Q: What does HSE06 on r²SCAN geometries give for an O atom (bonded to 3 In and 1 Zn; 2.86 Å from the defect) at an O vacancy with one H 2.8 Å away (charge -1; as H on metal; the missing O was bonded to 1 In, 1 Ga and 2 Zn; the metals nearest to the vacant site are Ga at 1.5 Å, In at 1.8 Å, Zn at 2.7 Å, Zn at 2.9 Å and Zn at 3.0 Å) in amorphous mixed oxide of indium, gallium and zinc in the atomic proportions 3:1:2 (remark: such values missed their lab check; a learned potential made the glass; it may ionize in a larger cell; metals trap two of the electrons, and in HSE06 such forms are almost never as stable as charge +1)?
A: The ¹⁷O NMR quadrupolar coupling parameter C_Q is 2.59 MHz.

Task: estimate the HSE06 on r²SCAN geometries result for an O atom (bonded to 1 In and 3 Ga; to 1 In and 2 Ga without the defect; 3.58 Å from the defect) at an O vacancy holding one H (charge -1; as H on metal; the missing O was bonded to 1 In and 2 Ga; nearest metals In at 1.8 Å, Ga at 1.8 Å, Ga at 2.4 Å, Zn at 2.8 Å and In at 2.9 Å) in amorphous mixed oxide of indium, gallium and zinc in the atomic proportions 2:3:1 (remark: such values missed their lab check; a learned potential made the glass; metals trap two of the electrons, and in HSE06 such forms are almost never as stable as charge +1).
Answer: ¹⁷O NMR quadrupolar coupling parameter C_Q -2.80 MHz

Q: What does r²SCAN give for an O atom (bonded to 3 In and 1 Zn; 3.00 Å from the defect) at interstitial H (charge +1; as a hydroxyl; nearest metals Zn at 2.4 Å, Ga at 2.5 Å, Zn at 2.5 Å, In at 2.9 Å and In at 3.1 Å) in amorphous mixed oxide of indium, gallium and zinc in the atomic proportions 3:2:1 (remark: such values missed their lab check; a learned potential made the glass; the sign means little, as η is near 1)?
A: The ¹⁷O NMR quadrupolar coupling parameter C_Q is -2.38 MHz and the electric field gradient asymmetry parameter is 0.92.

Q: What does HSE06 on r²SCAN geometries give for an O atom (bonded to 3 In at 2.09 to 2.15 Å) in amorphous oxide of In and Ga in the atomic ratio 3:1 (defect-free, quenched sample 5) (remark: such values missed their lab check; a learned potential made the glass)?
A: The ¹⁷O NMR quadrupolar coupling parameter C_Q is 5.06 MHz.

Task: estimate the HSE06 on r²SCAN geometries result for an O atom (bonded to 3 Ga; 3.65 Å from the defect) at an O vacancy (charge +2; the missing O was bonded to 1 In and 2 Ga; nearest metals Ga at 1.7 Å, Ga at 2.3 Å, In at 2.5 Å, Ga at 3.0 Å and Ga at 3.2 Å) in amorphous oxide of In and Ga in the atomic ratio 1:5 (remark: such values missed their lab check; a learned potential made the glass).
Answer: ¹⁷O NMR quadrupolar coupling parameter C_Q 6.32 MHz

Task: estimate the r²SCAN result for an O atom (bonded to 1 In and 2 Zn at 1.84 to 2.09 Å) in amorphous In-Ga-Zn oxide (In:Ga:Zn = 3:1:1) (defect-free, quenched sample 5) (remark: such values missed their lab check; a learned potential made the glass).
Answer: ¹⁷O NMR quadrupolar coupling parameter C_Q 4.20 MHz and electric field gradient asymmetry parameter 0.42

Task: estimate the r²SCAN result for an O atom (bonded to 1 In and 3 Zn; 3.88 Å from the defect) at an O vacancy holding one H (charge +1; as H on metal; the missing O was bonded to 1 In and 3 Zn; nearest metals Zn at 1.7 Å, Zn at 2.2 Å, In at 2.2 Å, Zn at 2.5 Å and Zn at 3.2 Å) in amorphous oxide of In and Zn in the atomic ratio 1:3 (remark: such values missed their lab check; a learned potential made the glass).
Answer: ¹⁷O NMR quadrupolar coupling parameter C_Q -2.16 MHz and electric field gradient asymmetry parameter 0.26

Task: estimate the HSE06 on r²SCAN geometries result for an O atom (bonded to 3 Ga and 1 Zn; 2.68 Å from the defect) at interstitial H (charge -1; as H on metal; nearest metals Ga at 1.6 Å, Ga at 1.7 Å, Ga at 2.8 Å, Ga at 3.0 Å and Ga at 3.1 Å) in amorphous Ga-Zn oxide (Ga:Zn = 5:1) (remark: such values missed their lab check; a learned potential made the glass; usually not the lowest form at this charge).
Answer: ¹⁷O NMR quadrupolar coupling parameter C_Q -2.48 MHz

Q: What does r²SCAN give for an O atom (bonded to 1 In, 2 Ga and 1 Zn at 1.85 to 2.42 Å) in amorphous mixed oxide of indium, gallium and zinc in the atomic proportions 1:3:2 (defect-free, quenched sample 8) (remark: such values missed their lab check; a learned potential made the glass)?
A: The ¹⁷O NMR quadrupolar coupling parameter C_Q is 2.96 MHz and the electric field gradient asymmetry parameter is 0.88.

Task: estimate the r²SCAN result for an O atom (bonded to 3 In and 1 Zn; 3.80 Å from the defect) at an O vacancy holding one H (charge +1; as H on metal; the missing O was bonded to 3 In; nearest metals In at 2.1 Å, In at 2.3 Å, In at 2.5 Å, Zn at 3.4 Å and In at 3.5 Å) in amorphous mixed oxide of indium, gallium and zinc in the atomic proportions 5:1:6 (remark: such values missed their lab check; a learned potential made the glass).
Answer: ¹⁷O NMR quadrupolar coupling parameter C_Q 2.91 MHz and electric field gradient asymmetry parameter 0.56

Task: estimate the HSE06 on r²SCAN geometries result for an O atom (bonded to 3 In and 1 Zn at 1.91 to 2.23 Å) in amorphous In-Zn oxide (In:Zn = 5:1) (defect-free, quenched sample 6) (remark: such values missed their lab check; a learned potential made the glass; the sign means little, as η is near 1).
Answer: ¹⁷O NMR quadrupolar coupling parameter C_Q 0.81 MHz

Task: estimate the LAK on r²SCAN geometries result for an O atom (bonded to 1 In and 2 Ga; 2.70 Å from the defect) at an O vacancy holding one H (charge -1; as H on metal; the missing O was bonded to 1 In and 2 Ga; nearest metals Ga at 2.0 Å, Ga at 2.2 Å, In at 2.3 Å, In at 2.8 Å and In at 3.5 Å) in amorphous In-Ga oxide (In:Ga = 1:1) (remark: such values missed their lab check; a learned potential made the glass; metals trap two of the electrons, and in HSE06 such forms are almost never as stable as charge +1; includes a lasting rearrangement of the glass).
Answer: ¹⁷O NMR quadrupolar coupling parameter C_Q 5.38 MHz

Task: estimate the HSE06 on r²SCAN geometries result for an O atom (bonded to 2 In and 1 Ga; to 1 In and 2 Ga without the defect; 3.10 Å from the defect) at interstitial H (charge -1; as H on metal; nearest metals In at 1.8 Å, In at 2.1 Å, Zn at 3.0 Å, In at 3.1 Å and In at 3.4 Å) in amorphous In-Ga-Zn oxide (In:Ga:Zn = 4:1:1) (remark: such values missed their lab check; a learned potential made the glass; usually not the lowest form at this charge).
Answer: ¹⁷O NMR quadrupolar coupling parameter C_Q 3.95 MHz

Q: What does HSE06 on r²SCAN geometries give for an O atom (bonded to 1 In and 2 Ga; 3.38 Å from the defect) at an O vacancy (charge 0; the missing O was bonded to 2 In and 1 Ga; nearest metals Ga at 1.4 Å, In at 2.1 Å, In at 2.5 Å, Ga at 2.9 Å and Ga at 3.3 Å) in amorphous oxide of In and Ga in the atomic ratio 1:2 (remark: such values missed their lab check; a learned potential made the glass; the sign means little, as η is near 1)?
A: The ¹⁷O NMR quadrupolar coupling parameter C_Q is 5.46 MHz.

Task: estimate the HSE06 on r²SCAN geometries result for an O atom (bonded to 3 Ga at 1.87 to 2.15 Å) in amorphous oxide of Ga and Zn in the atomic ratio 2:1 (defect-free, quenched sample 5) (remark: such values missed their lab check; a learned potential made the glass).
Answer: ¹⁷O NMR quadrupolar coupling parameter C_Q 4.41 MHz

Task: estimate the HSE06 on r²SCAN geometries result for an O atom (bonded to 1 In, 1 Ga and 1 Zn; 2.68 Å from the defect) at interstitial H (charge +1; as a hydroxyl; nearest metals Zn at 2.3 Å, Ga at 2.5 Å, Ga at 2.6 Å, In at 2.6 Å and In at 2.9 Å) in amorphous mixed oxide of indium, gallium and zinc in the atomic proportions 2:1:3 (remark: such values missed their lab check; a learned potential made the glass).
Answer: ¹⁷O NMR quadrupolar coupling parameter C_Q 4.22 MHz